Calculated properties

When diffusion of the pair of substitutional B and a vacancy on Si sites in bulk C11b WSi2 is calculated with RPBE (remark: not checked against measurements), the E_mig is 0.64 eV.